Q: What does PET-OMat-S (machine-learned potential) give for TiAg6Al (space group Pmm2)?
A: The bulk modulus is 97 GPa.

Q: What does GGA-PBEsol give for K2TiPoO6 (space group No. 225)?
A: The bulk modulus is 143 GPa.

Q: What does GGA-PBEsol give for Mg2La2Sb2O (space group No. 139)?
A: The bulk modulus is 72 GPa.

Task: estimate the PET-OMat-S (machine-learned potential) result for FePtBi6 (space group No. 12).
Answer: bulk modulus 50 GPa

Task: estimate the SevenNet-l3i5 (machine-learned potential) result for Sr2Cu2ZrSe5 (space group No. 12).
Answer: bulk modulus 47 GPa

Q: What does MACE-MPA-0 (machine-learned potential) give for TaIr3O8 (space group R-3)?
A: The bulk modulus is 268 GPa.

Task: estimate the MACE-MPA-0 (machine-learned potential) result for MnSiAl2 (space group No. 139).
Answer: bulk modulus 110 GPa

Q: What does GGA-PBEsol give for AuRhS2 (space group P63/mmc)?
A: The bulk modulus is 118 GPa.

Task: estimate the PET-OMAD-S (machine-learned potential) result for CdZn2S2Se (space group No. 160).
Answer: bulk modulus 64 GPa

Task: estimate the PET-OMat-S (machine-learned potential) result for TiNi3 (space group No. 11).
Answer: bulk modulus 187 GPa

Measurements on LaB6 (Pm-3m) find a bulk modulus of 170 GPa (200 K, from elastic constants).
Q: What does r2SCAN meta-GGA give for LaB6 (space group No. 221)?
A: The bulk modulus is 180 GPa.

Task: estimate the GGA-PBEsol result for Ca2Ir2Al7Cd (space group P2/m).
Answer: bulk modulus 82 GPa

Q: What does PET-OMat-S (machine-learned potential) give for Ba2VO4 (space group No. 139)?
A: The bulk modulus is 89 GPa.

Task: estimate the PET-OMat-S (machine-learned potential) result for SnCo2SeS2 (space group No. 12).
Answer: bulk modulus 69 GPa

Q: What does SevenNet-0+D3(BJ) (machine-learned potential) give for ScSiTe3 (space group No. 148)?
A: The bulk modulus is 31 GPa.

Task: estimate the PET-MAD-S 1.6 (machine-learned potential) result for Cs2PbBr4 (space group No. 12).
Answer: bulk modulus 16 GPa